compound	method	remark	n-type Schottky barrier height [eV]	p-type Schottky barrier height [eV]
B2 HoRh (111)/hexagonal BN (0001) Schottky contact	r²SCAN+rVV10 with HSE06 band edges	this method failed a lab check: a barrier's change between two metals on one substrate; 4f levels left out	2.14	3.38
cubic ZrB<sub>12</sub> (110)/orthorhombic MgSiN<sub>2</sub> (010) Schottky contact	r²SCAN+rVV10 with HSE06 band edges	this method failed a lab check: a barrier's change between two metals on one substrate	2.27	3.31